Formula; Symmetry; Case; Theory; Remark; Result; experiment
InGaZnO4 in the amorphous state; -; "O atom (bonded to 3 In and 1 Ga; 3.83 Å from the defect) at an O vacancy holding one H (charge +1; as H on metal; the missing O was bonded to 1 In and 3 Ga; nearest metals Ga at 2.0 Å, Ga at 2.3 Å, Ga at 2.4 Å, In at 2.5 Å and Ga at 3.7 Å)"; LAK on r²SCAN geometries; "such values missed their lab check; a learned potential made the glass"; ¹⁷O NMR quadrupolar coupling parameter C_Q -2.11 MHz; -
gas-phase reaction WCp2H2 + NH3 → WCp2H(NH2) + H2; -; -; transition-state theory on r²SCAN-D4//PBE0-D3(BJ); "not checked against measurements; the barrier from the reactants' complex may be much higher"; "decadic logarithm of the rate per molecule (s⁻¹) at T = 200 °C with 100 Pa of the co-reactant -22.7; decadic logarithm of the rate per molecule (s⁻¹) at T = 300 °C with 100 Pa of the co-reactant -18.2; decadic logarithm of the rate per molecule (s⁻¹) at T = 400 °C with 100 Pa of the co-reactant -15.0"; -
titanium disilicide; Fddd; (0 1 0) surface plane, outer planes as cut: Ti/Si/Si/Ti at depths of 0.0/0.7/1.4/2.1 Å, axes: 4.8 × 8.3 × 8.5 Å; r²SCAN+rVV10//rev-vdW-DF2; not checked against measurements; work function 3.28 eV; TiSi2 (Fddd): work function = 3.95 eV
wurtzite GaN; P63mc; Ge on N's site, net spin 3 μB at charge +2 and 2 μB at charge +1, in a metastable form at charge +1; r²SCAN; "the carrier changes its orbital on the way; from an extrapolated curve; such barriers missed their lab check, and real ones can be far lower"; classical barrier to electron trapping by the defect in charge state +2, from configuration-coordinate curves 0.95 eV; -
asymmetric 61.9° grain boundary (1 -5 5)/(-7 -1 1) (Σ17) in L12 Al3Li; -; -; r²SCAN; -; distance from the center of the largest interstitial hole to the nearest nucleus 2.35 Å; -
surface reaction Rh(CH3C(O)CHC(CH2)O)_ads → Rh_ads + CH3C(O)CHC(CH2)O_ads on Rh(211); -; -; r²SCAN+rVV10//rev-vdW-DF2; "the same calculation in rev-vdW-DF2 missed its lab check; the barrier may be far too high, as the path may not begin at the reactant's lowest pose; the slab's lower magnetic state isn't used"; activation barrier relative to the adsorbed reactant 1.02 eV; -
α-cristobalite SiO2(101) slab terminated by 4.9 single Si–OH groups per nm² of surface; -; etch step (*O)Si(CH3)3 + HF(g) + NH3(g) → *OH + NH3(g) + SiF(CH3)3(g) (HF breaking the last Si-O back bond, with NH3 as the proton's relay), 1.63 nm² cell; r²SCAN+rVV10; "other bonds change too; the saddle covers only a later part of the step; charges from the smooth valence density"; "q_Bader(reacting O) at the TS -1.58 e; q_Bader(reacting Si) at the TS 2.93 e; q_Bader(reacting F) at the TS -0.87 e; q_Bader(reacting N) at the TS -1.37 e"; -
amorphous SiCN:H with a hydrogen content of 21 at.% (simulation cell Si46N32C26H28); -; reaction Si-H + HF → Si-F + H2 of one molecule with one Si-H bond, at one 1.49 Å bond picked as typical, with the attacked Si bonded to H at 1.49, N at 1.81, C at 1.94 and C at 2.13 Å, and the leaving H to 1 Si, at the transition state; r²SCAN+rVV10; the glass is a bond-switching model; "imag. freq. (rest of host fixed) 741 cm-1; Si(attacked)–H(leaving) distance 1.79 Å; distance between the attacked Si and the F of the molecule 2.24 Å; distance d(F–H) between the molecule's F and the H being transferred 1.21 Å; distance between the leaving H and the transferred H 0.94 Å"; -